DFT results

compound  system  method  remark  result
clean 4H-SiC (112̄0)  C atom (bonded to H, N and C, and to C of the surface; one of 2 alike) of intact adsorbed pyridine, areal coverage of 0.93 per square nanometer  HSE06 ΔSCF on r2SCAN+rVV10 geometries  not checked against measurements  core-level C 1s binding-energy shift relative to C bonded to H, N and C in gaseous pyridine -0.33 eV
amorphous mixed oxide of indium, gallium and zinc in the atomic proportions 1:4:1  Ga atom (bonded to 4 O; to 5 O without the defect; 2.22 Å from the defect) at interstitial H (charge -1; as H on metal; nearest metals In at 1.8 Å, Ga at 2.2 Å, Ga at 2.5 Å, Ga at 2.7 Å and In at 2.8 Å)  r2SCAN  not checked against measurements; a learned potential made the glass; usually not the lowest form at this charge; includes a lasting rearrangement of the glass; without the cell's charged background, about 0.2 eV higher per unit of positive charge; with the core hole its sign may differ  initial-state gallium 1s core-electron binding energy minus its mean value in the film without defects 0.26 eV; initial-state Ga 1s core-level binding energy shift relative to the same atom in the defect-free structure 0.33 eV